DFT results

According to BEEF-vdW, trigonal Mo₂SbTe₃ (P3̄m1) (remark: doubtful: it includes the strain energy of another functional's geometry) has a formation energy of 0.18 eV per atom.

At the bond-order (force field) level, Cd7Se3Te4 (R3m) (+2.4% shear strain between [1-100] and [0001]) shows an elastic strain energy of 0.950 meV/atom and a shearing stress (τ) of 0.406 GPa.

According to LDA, AlB2-type CrB₂ (P6/mmm) has a magnetic moment per atom of 0.00 μB/atom.

According to PBEsol, tetragonal ordered MnS₀.₅Se₀.₅ (I4₁/amd) (remark: not the ground state) has a density of states within about 0.2 eV of the Fermi energy of 0.568 states/eV per atom, a spin polarisation near the Fermi level of -18.02 % and a largest on-site spin moment of 3.913 μB.

At the PET-MAD-S 1.6 (machine-learned potential) level, tetragonal SrIn₂S₄ (I422) shows a G_Hill of 19.12 GPa, a polycrystalline Young's modulus (Hill) of 48.46 GPa, a c11 of 53.59 GPa, a c12 of 20.85 GPa, a c13 of 16.70 GPa and a c33 of 107.5 GPa.

According to optPBE-vdW, tetragonal Ru₂CoAl (P4/mmm) has a magnetic moment per atom of 0.43 μB/atom.

At the WC level, tetragonal PbCd₄S₃Te₂ (I4/mmm) (remark: doubtful: it includes the strain energy of another functional's geometry) shows a formation energy of -0.43 eV per atom.

According to PBEsol, orthorhombic Mg₅Pt₆Al (Immm) has a bulk modulus K of 148 GPa.

At the r2SCAN level, hexagonal CaPt₅ (P6/mmm) shows an atomic volume of 18.2 Å³ per atom.

At the LDA level, monoclinic MnCoPt₂Ni₂ (P2/m) shows a density of states within about 0.2 eV of the Fermi energy of 1.414 states/eV per atom, a spin polarisation near the Fermi level of 6.41 % and a largest on-site spin moment of 2.933 μB.

At the PBEsol level, orthorhombic Ti₅Al₃ (Cmmm) shows an atomic volume of 16.0 Å³ per atom.

According to SOGGA, orthorhombic Cs₂MgGe (Cmcm) (remark: without LO-TO splitting) has a highest phonon wavenumber at q = 0 (without LO–TO splitting) of 325 1/cm.

According to SevenNet-l3i5 (machine-learned potential), tetragonal FeCo₈ (I4/mmm) (remark: without LO-TO splitting) has a highest phonon wavenumber at q = 0 (without LO–TO splitting) of 259 1/cm.

At the r2SCAN level, orthorhombic Al₃Si₅N₉O (Pbcm) shows an atomic volume of 10.2 Å³ per atom.

According to WC, tetragonal CsAgCdTe₂ (I4̄m2) has a strong optical absorption onset E_onset at 10 μm⁻¹ of 2.300 eV, a reflectance at 589 nm of 29.44 %, an index of refraction at 589 nm of 3.335, an imaginary refractive index (589 nm) of 0.339, an index of refraction at 193 nm of 1.092 and an imaginary refractive index (193 nm) of 1.800.

According to PBEsol, Mo3Ir2NiSi3 (P3m1) (remark: without LO-TO splitting) has a highest phonon wavenumber at q = 0 (without LO–TO splitting) of 360 1/cm.